First-principles data

Calculations on La$_{3}$NbSn$_{5}$ in P6$_{3}$/mcm with r2SCAN meta-GGA yield a calculated density of 7.30 g/cm3, a decomposition energy ΔE$_{d}$ (compound minus competing phases) of 70 meV per atom, a cohesive energy per atom of 4.50 eV/atom and a total density of states (TDOS) at E$_{F}$ of 0.77 per eV per atom.
Calculations on AlZrTaO$_{6}$ in Fdd2 with DFT (PBE) yield a calculated density of 5.76 g/cm3, a decomposition energy ΔE$_{d}$ (compound minus competing phases) of 49 meV per atom and a cohesive energy per atom of 7.10 eV/atom.
With r²SCAN+D4, we obtain for PtSeS in P3m1 a calculated density of 8.43 g/cm3 and a decomposition energy ΔE$_{d}$ (compound minus competing phases) of 11 meV per atom.
Calculations on Sc4Mg2NiSi3 in Amm2 with r2SCAN meta-GGA yield a calculated density of 3.36 g/cm3, a decomposition energy ΔE$_{d}$ (compound minus competing phases) of 74 meV per atom, a cohesive energy per atom of 4.43 eV/atom and a total density of states (TDOS) at E$_{F}$ of 0.45 per eV per atom.
With r2SCAN meta-GGA, we obtain for Na$_{3}$Ru$_{2}$P$_{2}$ in I4/mmm a calculated density of 3.73 g/cm3, a decomposition energy ΔE$_{d}$ (compound minus competing phases) of -27 meV per atom, a cohesive energy per atom of 3.77 eV/atom and a total density of states (TDOS) at E$_{F}$ of 0.47 per eV per atom.
Calculations on K$_{2}$SnP$_{2}$ in Ibam with DFT (PBE) yield a calculated density of 2.66 g/cm3 and a cohesive energy per atom of 2.75 eV/atom.
With r2SCAN meta-GGA, we obtain for LuBO$_{3}$ in P2$_{1}$/c a calculated density of 7.60 g/cm3 and a cohesive energy per atom of 6.99 eV/atom. In the lab, LuBO3 (phase not stated) shows a density of 6.9 g/cm³.
Calculations on MnVO3(SO4) in P21 with r²SCAN+rVV10 yield a calculated density of 3.04 g/cm3.
With r2SCAN meta-GGA, we obtain for Ti$_{3}$AlC$_{2}$ MAX phase a calculated density of 4.25 g/cm3, a decomposition energy ΔE$_{d}$ (compound minus competing phases) of -15 meV per atom, a cohesive energy per atom of 6.36 eV/atom and a total density of states (TDOS) at E$_{F}$ of 0.28 per eV per atom. As measured, it has a density of 4.2 g/cm³ (312 MAX phase).
Calculations on rock-salt PbSe in Fm$\bar{3}$m with r²SCAN+rVV10 yield a calculated density of 8.21 g/cm3, a decomposition energy ΔE$_{d}$ (compound minus competing phases) of -358 meV per atom and a cohesive energy per atom of 3.57 eV/atom. Measurements on it find a density of 8.273 g/cm³ (NaCl type, X-ray density from lattice constant) and a cohesive energy of 523 kJ/mol (heats of formation).
With r2SCAN meta-GGA, we obtain for Li2GeO3 in P21/c a calculated density of 3.39 g/cm3, a decomposition energy ΔE$_{d}$ (compound minus competing phases) of 23 meV per atom and a cohesive energy per atom of 4.70 eV/atom. Experiment gives Li2GeO3 (Cmc21) a density of 3.5 g/cm³ (single crystal, 293 K, ultrasonic velocity).
Calculations on LiMoF$_{4}$ in Cmmm with r²SCAN+U yield a calculated density of 4.14 g/cm3.